{"compound": "Pd5GeP", "space_group": "P4/mmm, #123", "method": "r²SCAN", "hyperbolic bandwidth [eV]": 0.00, "mean imaginary part of the interband dielectric function from 800 to 2500 nm": 31}
{"compound": "Zn-Al compound Zn7Al3", "space_group": "C2/m, #12", "method": "r²SCAN", "hyperbolic bandwidth [eV]": 0.00, "mean imaginary part of the interband dielectric function from 800 to 2500 nm": 19}
{"compound": "Sr-Au-Zn compound SrAu3Zn2", "space_group": "Cmcm, #63", "method": "r²SCAN", "hyperbolic bandwidth [eV]": 0.00, "mean imaginary part of the interband dielectric function from 800 to 2500 nm": 42}
{"compound": "Ca-Rh-In-Sn compound Ca2Rh4InSn3", "space_group": "P-4m2, #115", "method": "r²SCAN", "hyperbolic bandwidth [eV]": 0.00, "mean imaginary part of the interband dielectric function from 800 to 2500 nm": 41}
{"compound": "Pd-Al compound Pd2Al", "space_group": "Pnma, #62", "method": "r²SCAN", "hyperbolic bandwidth [eV]": 0.00, "mean imaginary part of the interband dielectric function from 800 to 2500 nm": 39}
{"compound": "CaGa", "space_group": "I4/mmm", "method": "r²SCAN", "hyperbolic bandwidth [eV]": 0.00, "mean imaginary part of the interband dielectric function from 800 to 2500 nm": 25}
{"compound": "lithium superoxide", "space_group": "Immm, #71", "method": "r²SCAN", "hyperbolic bandwidth [eV]": 3.56, "mean imaginary part of the interband dielectric function from 800 to 2500 nm": 5.2}
{"compound": "La-Ni-Ga compound La2Ni2Ga", "space_group": "C2/c, #15", "method": "r²SCAN", "hyperbolic bandwidth [eV]": 0.00, "mean imaginary part of the interband dielectric function from 800 to 2500 nm": 44}